Calculated properties

r2SCAN meta-GGA gives Au2 Dy1 Si2 (I4/mmm, No. 139) a superconducting gap with the 4f electrons treated as nonmagnetic of 0.036 meV, a superconducting penetration depth λL (4f moments omitted) of 46 nm, a ξ (no 4f moments) of 3600 nm, a phonon-enhanced Sommerfeld coefficient of 4.0 mJ/(K² mol of formula units), an electronic density of states N(EF) for both spin directions of 0.24 per eV per atom and a plasma energy ħω_p of 5.1 eV.
r2SCAN meta-GGA predicts that HoNiGe3 (Cmmm) has a superconducting gap with the 4f electrons treated as nonmagnetic of 0.088 meV, a superconducting penetration depth λL (4f moments omitted) of 56 nm, a ξ (no 4f moments) of 1200 nm, a phonon-enhanced Sommerfeld coefficient of 4.0 mJ/(K² mol of formula units), an electronic density of states N(EF) for both spin directions of 0.24 per eV per atom and a plasma energy ħω_p of 4.2 eV.
r2SCAN meta-GGA gives B2 C1 Ni2 Pr1 (I4/mmm, No. 139) a superconducting gap with the 4f electrons treated as nonmagnetic of 0.021 meV, a superconducting penetration depth λL (4f moments omitted) of 49 nm, a ξ (no 4f moments) of 3900 nm, a phonon-enhanced Sommerfeld coefficient of 6.8 mJ/(K² mol of formula units), an electronic density of states N(EF) for both spin directions of 0.36 per eV per atom and a plasma energy ħω_p of 4.7 eV.
r2SCAN meta-GGA predicts that Pd1 Sb2 Sm1 (P4/nmm, No. 129) has a superconducting gap with the 4f electrons treated as nonmagnetic of 0.57 meV, a superconducting gap spread without 4f moments of 41 %, a superconducting penetration depth λL (4f moments omitted) of 62 nm, a ξ (no 4f moments) of 110 nm, a phonon-enhanced Sommerfeld coefficient of 9.8 mJ/(K² mol of formula units) and an electronic density of states N(EF) for both spin directions of 0.57 per eV per atom.
r2SCAN meta-GGA gives In1 Ni2 Pr2 (P4/mbm, No. 127) a superconducting gap with the 4f electrons treated as nonmagnetic of 0.15 meV, a superconducting penetration depth λL (4f moments omitted) of 67 nm, a ξ (no 4f moments) of 380 nm, a phonon-enhanced Sommerfeld coefficient of 11 mJ/(K² mol of formula units), an electronic density of states N(EF) for both spin directions of 0.64 per eV per atom and a plasma energy ħω_p of 3.6 eV.
r2SCAN meta-GGA predicts that ErNi2Ge2 (I4/mmm) has a superconducting gap with the 4f electrons treated as nonmagnetic of 0.092 meV, a superconducting penetration depth λL (4f moments omitted) of 48 nm, a ξ (no 4f moments) of 790 nm, a phonon-enhanced Sommerfeld coefficient of 9.9 mJ/(K² mol of formula units), an electronic density of states N(EF) for both spin directions of 0.57 per eV per atom and a plasma energy ħω_p of 5.0 eV.
r2SCAN meta-GGA gives Ge2 Ni1 Tb1 (Cmcm, No. 63) a superconducting gap with the 4f electrons treated as nonmagnetic of 0.10 meV, a superconducting penetration depth λL (4f moments omitted) of 52 nm, a ξ (no 4f moments) of 830 nm, a phonon-enhanced Sommerfeld coefficient of 5.6 mJ/(K² mol of formula units), an electronic density of states N(EF) for both spin directions of 0.40 per eV per atom and a plasma energy ħω_p of 4.6 eV.
r2SCAN meta-GGA gives NdRhSi3 (I4mm) a superconducting gap with the 4f electrons treated as nonmagnetic of 0.26 meV, a superconducting gap spread without 4f moments of 59 %, a superconducting penetration depth λL (4f moments omitted) of 56 nm, a ξ (no 4f moments) of 340 nm, a phonon-enhanced Sommerfeld coefficient of 5.7 mJ/(K² mol of formula units) and an electronic density of states N(EF) for both spin directions of 0.32 per eV per atom.
r2SCAN meta-GGA gives Er1 Zn2 (Imma, No. 74) a superconducting gap with the 4f electrons treated as nonmagnetic of 0.052 meV, a superconducting penetration depth λL (4f moments omitted) of 54 nm, a ξ (no 4f moments) of 1500 nm, a phonon-enhanced Sommerfeld coefficient of 4.7 mJ/(K² mol of formula units), an electronic density of states N(EF) for both spin directions of 0.47 per eV per atom and a plasma energy ħω_p of 4.4 eV.
r2SCAN meta-GGA gives Dy1 Ga1 Pd1 (Pnma, No. 62) a superconducting gap with the 4f electrons treated as nonmagnetic of 0.17 meV, a superconducting gap spread without 4f moments of 32 %, a superconducting penetration depth λL (4f moments omitted) of 63 nm, a ξ (no 4f moments) of 380 nm, a phonon-enhanced Sommerfeld coefficient of 5.7 mJ/(K² mol of formula units) and an electronic density of states N(EF) for both spin directions of 0.52 per eV per atom.
r2SCAN meta-GGA gives Cd1 Pd2 Sm2 (P4/mbm, No. 127) a superconducting gap with the 4f electrons treated as nonmagnetic of 0.23 meV, a superconducting gap spread without 4f moments of 78 %, a superconducting penetration depth λL (4f moments omitted) of 66 nm, a ξ (no 4f moments) of 240 nm, a phonon-enhanced Sommerfeld coefficient of 13 mJ/(K² mol of formula units) and an electronic density of states N(EF) for both spin directions of 0.70 per eV per atom.
r2SCAN meta-GGA predicts that Al1 Au1 Ho1 (Pnma, No. 62) has a superconducting gap with the 4f electrons treated as nonmagnetic of 0.13 meV, a superconducting penetration depth λL (4f moments omitted) of 67 nm, a ξ (no 4f moments) of 480 nm, a phonon-enhanced Sommerfeld coefficient of 5.6 mJ/(K² mol of formula units), an electronic density of states N(EF) for both spin directions of 0.53 per eV per atom and a plasma energy ħω_p of 3.6 eV.
r2SCAN meta-GGA gives Ge2 Ho1 Pd2 (I4/mmm, No. 139) a superconducting gap with the 4f electrons treated as nonmagnetic of 0.17 meV, a superconducting gap spread without 4f moments of 48 %, a superconducting penetration depth λL (4f moments omitted) of 44 nm, a ξ (no 4f moments) of 540 nm, a phonon-enhanced Sommerfeld coefficient of 8.0 mJ/(K² mol of formula units) and an electronic density of states N(EF) for both spin directions of 0.44 per eV per atom.
r2SCAN meta-GGA predicts that DyPd2Sn (Fm-3m) has a superconducting gap with the 4f electrons treated as nonmagnetic of 1.1 meV, a superconducting gap spread without 4f moments of 47 %, a superconducting penetration depth λL (4f moments omitted) of 70 nm, a ξ (no 4f moments) of 44 nm, a phonon-enhanced Sommerfeld coefficient of 11 mJ/(K² mol of formula units) and an electronic density of states N(EF) for both spin directions of 0.46 per eV per atom.
DFT (PBEsol) predicts that Nd1 Re4 Si2 (Pnnm, No. 58) has a superconducting gap with the 4f electrons treated as nonmagnetic of 0.12 meV, a superconducting penetration depth λL (4f moments omitted) of 90 nm, a ξ (no 4f moments) of 380 nm, a phonon-enhanced Sommerfeld coefficient of 11 mJ/(K² mol of formula units), an electronic density of states N(EF) for both spin directions of 0.45 per eV per atom and a plasma energy ħω_p of 2.7 eV.
r2SCAN meta-GGA predicts that Nd1 Pd2 Si1 (Pnma, No. 62) has a superconducting gap with the 4f electrons treated as nonmagnetic of 0.092 meV, a superconducting penetration depth λL (4f moments omitted) of 100 nm, a ξ (no 4f moments) of 470 nm, a phonon-enhanced Sommerfeld coefficient of 5.8 mJ/(K² mol of formula units), an electronic density of states N(EF) for both spin directions of 0.42 per eV per atom and a plasma energy ħω_p of 2.3 eV.